First-principles data

r2SCAN+D3(BJ) run on C2N2Te3 in Pnma, (100)-plane biaxial strain: +3.6%, cell clamped out of plane (remark: doubtful) finished: directionally averaged hole effective mass (harmonic mean) = 1.067 m0
SevenNet-0 (machine-learned potential) run on Ag2PbTe3 in Cmc21 (remark: without LO-TO splitting) finished: highest optical phonon frequency at Γ = 126 cm^-1
DFT (r2SCAN) run on kesterite copper zinc silicon sulfide in I-4, same cell size and shape as Cu2ZnGeS4 finished: conduction-band effective mass = 0.23 m0
MACE-MPA-0 (machine-learned potential) run on SrMgSSe in R3m finished: cell volume per atom = 24.3 Å³ per atom
DFT (r2SCAN) run on C6Sr in Pm-3m (remark: doubtful) finished: theoretical density = 3.832 g/cm3, average distance from the C site to its 5 nearest neighbors = 1.847 Å
DFT-PBEsol run on Mn4N in Pm-3m, +3% biaxial strain in the (110) plane, other dimensions held (remark: doubtful: the run may have ended in a false, metastable or unconverged electronic or spin state) finished: strain energy Es = 31.39 meV atom⁻¹, mean biaxial stress (tension positive) = 15.29 GPa
DFT (LDA) run on Cs2H2Te in C2/c, ε_biax = +2% in the (010) plane (remark: doubtful) finished: conduction-band effective mass = 0.64 m0
MACE-MPA-0 (machine-learned potential) run on Ba2O6RuTi in P4/mmm finished: E_f = -2.55 eV/atom
DFT-PBEsol run on LaOS in Cmce finished: conduction-band effective mass = 0.63 m0
LAK run on Ge2NaS4Y in P2/m finished: directionally averaged hole effective mass (harmonic mean) = 0.545 m0
DFT (LDA) run on AuCu4Ir in Pmmm (remark: doubtful: it includes the strain energy of another functional's geometry) finished: E_f = 0.09 eV/atom
DFT-PBEsol run on Zr3Ni in Pm-3n finished: near-Fermi-level density of states (DOS, window half-width ≈ 0.2 eV) = 1.315 states/eV per atom
DD-RSH-CAM run on C12H12Cl4CuN2 in P-1 finished: highest spin moment of any atom = 0.834 μB
DFT (r2SCAN) run on SrTa2O6 (strontium metatantalate) in P4/mmm, ε_biax = +1% in the (001) plane (remark: doubtful) finished: directionally averaged hole effective mass (harmonic mean) = 1.471 m0
HSE06+D3 run on C3Te8 in P-1, P = 1 GPa finished: lattice constant a = 4.645 Å, cell parameter along the b axis = 10.50 Å, lattice constant c = 13.17 Å, theoretical density = 5.676 g/cm3, average nearest-neighbor distance ⟨dNN⟩ = 2.123 Å
hybrid DFT (HSE06) run on AlCl6Cs2Tl in Fm-3m finished: conduction-band effective mass = 0.45 m0